Computed values

compound & system & functional & remark & segregation energy ΔE_seg from a bulk Cu substitutional site (negative if bound) [eV] \\
\hline
Ti impurity at the Σ5 (210)[001] symmetric tilt grain boundary in face-centered cubic Cu & most open Cu substitutional site, solute coverage 1/0.86 nm⁻² & r2SCAN meta-GGA & this method missed its lab check & -0.36 \\